Simulation summary

## β-Si3N4(0001) with 6.0 NH2 and 6.0 NH per nm², Hf atom (bonded to 4 O, and to N of the surface) of intact adsorbed Hf(OEt)4, coverage 0.67 per nm²
HSE06 ΔSCF on r2SCAN+rVV10 geometries results
remark: its lab check passed, but had no case like this; its calibration, in a metal, may not carry over; less sure for a transition metal in a compound
EB(Hf 4f7/2) (adsorbate-free surface E_vac = 0, calibrated to one experimental line): 20.09 eV